First-principles data

ordered ZnSe0.5Te0.5 [I-42d]
functional: PBEsol+D3(BJ)
CBM effective mass: 0.09 m₀

Ti2MoCu [P4/mmm]
functional: SevenNet-0 (machine-learned potential)
formation energy from the elements: -0.25 eV per atom

Cr2AlB [P63/mmc], +1.6% uniaxial strain along [11-20]
functional: HSE06
minimum optical phonon frequency ω_min at the Γ point (imaginary modes negative): 139.5 cm^-1

CsYIn2I4Br2 [P1]
functional: PBEsol
D_calc: 4.194 g/cc
⟨dNN⟩: 3.038 Å
unit-cell parameter a: 8.261 Å
b: 8.300 Å
lattice parameter c: 8.653 Å
average distance from Br to the nearest atom: 2.775 Å

LiFeF4 [I-4]
functional: PBEsol
remark: doubtful
directionally averaged hole effective mass (harmonic mean): 5.229 m₀

ordered Mg0.25Cd0.5Zn0.25Te [P-42m]
functional: PBEsol
elastic Debye temperature θD: 177.3 K

Ta3TiMo2 [P4/mmm]
functional: PBEsol
bulk elastic modulus: 204 GPa

Ir2CuNi [I-4m2]
functional: HSE06
formation energy from the elements: 0.14 eV per atom